Computed values

According to r2SCAN+rVV10, the reaction C2H3O2* → C2H3O* + O* at a full inhibitor layer of acetic acid (bound by AcOH → C2H3O2* + ½ H2; 5.6 per nm²) on pristine (100) surface of TiN (1.78 nm² periodic slab model) has a net Bader charge of the reacting Ti atom at the TS of 1.93 e, a net Bader charge of the reacting C atom at the TS of 0.69 e and a net Bader charge of the reacting O atom at the TS of -0.93 e.